Computed values

Q: What does GGA-PBE give for elpasolite-type Cs2AgInF6?
A: The calculated smallest direct gap is 2.177 eV.